* BaScF₆ (barium scandium fluoride) [No. 166]: r²SCAN calculated VBM–CBM gap 0.00 eV
* Sr₂CuCoN₂ (strontium copper cobalt nitride) [No. 47]: r²SCAN formation enthalpy -0.55 eV/atom
* Li₃Mn₄PaO₁₂ (lithium manganese protactinium oxide) [No. 204]: r2SCAN+U formation enthalpy -2.30 eV/atom
* Ba2PdAu [P21/m]: r²SCAN occupation n_5p per Ba atom 6.0, occupied Ba 5p band center relative to the Fermi level -14.23 eV, occupation n_4d per Pd atom 9.7, occupied Pd 4d band center relative to the Fermi level -2.56 eV, occupation n_5d per Au atom 9.8, occupied Au 5d band center relative to the Fermi level -4.76 eV
* CaSn5Se6 [C2/m]: r2SCAN+rVV10 principal EFG component V_zz at the Ca site 0.32 ×10²¹ V/m², Ca quadrupolar asymmetry parameter η_Q 0.12, Ca quadrupolar coupling constant C_Q (absolute value) 0.312 MHz, highest ν_NQR(Ca) 0.067 MHz
* Rh₃CaGeSi [No. 187]: r²SCAN optical dielectric constant (real part, 633 nm) -3.9, imaginary relative permittivity (2nk) at 633 nm 17
* Y2ScCu [Pnma]: r²SCAN NN Sc–Cu separation 2.60 angstrom, NN Y–Cu separation 2.84 angstrom
* Sr₂Co₂O₅ (strontium cobalt oxide) [No. 8]: r2SCAN+U Pugh's ductility index (B/G) 2.16, P-wave velocity V_P 5.04 km s⁻¹, transverse sound velocity 2.70 km s⁻¹, Debye-averaged speed of sound 3.01 km s⁻¹, T_Debye 373 K, κ_ph,min 1.0 W/(m·K)